Computed values

Within a mean-field microkinetic model on optB88-vdW//rev-vdW-DF2 (worse than guessing on published processes), Mo thermal ALD process MoOCl4/O2/H2 on Mo(110) (doses: 10 Pa for 2 s then 100 Pa for 10 s then 100 Pa for 10 s, with 5 s purges) (remark: this model missed its lab check; saturation is unsure, as dense layers rebuild the surface; no growth of Mo, with solid MoO2 favoured; that may be false, as this functional puts deposition too far uphill) is found to have a net number of Mo atoms deposited per unit area per cycle at 100 °C of 0.00 atoms/nm², a net number of Mo atoms deposited per unit area per cycle at 200 °C of 0.00 atoms/nm², a net number of Mo atoms deposited per unit area per cycle at 300 °C of 0.00 atoms/nm² and a net number of Mo atoms deposited per unit area per cycle at 400 °C of 0.00 atoms/nm². thermal ALD of MoSi2 on the Si-terminated (112) face of MoSi2 in its tetragonal structure (MoI4 pulse then SiH3CH3 pulse) (doses: 10 Pa for 2 s then 100 Pa for 10 s, with 5 s purges) was studied in a mean-field microkinetic model on r2SCAN+rVV10//rev-vdW-DF2 (worse than guessing on published processes) (remark: this model missed its lab check; growth from the precursor alone may be false; saturation is unsure, as dense layers rebuild the surface; no growth of MoSi2, with solid C favoured; that may be false, as this functional puts deposition too far uphill; not yet steady), where its net number of Mo atoms deposited per unit area per cycle at 200 °C equals 0.012 atoms/nm² and its net number of Si atoms deposited per unit area per cycle at 200 °C equals 0.00 atoms/nm². Within a mean-field microkinetic model on optB88-vdW//rev-vdW-DF2 (worse than guessing on published processes), thermal ALD of Mo3Si on Si-terminated Mo3Si(110) from MoH2Cp2, then SiH4, then H2 (doses: 10 Pa for 2 s then 100 Pa for 10 s then 100 Pa for 10 s, with 5 s purges) (remark: this model missed its lab check; growth from the precursor alone may be false; the model has no sink for the precursor's carbon, so any that stays limits growth; no growth of Mo3Si, with solid SiC favoured; that may be false, as this functional puts deposition too far uphill) is found to have a net number of Mo atoms deposited per unit area per cycle at 400 °C of 0.020 atoms/nm² and a net number of Si atoms deposited per unit area per cycle at 400 °C of 0.039 atoms/nm².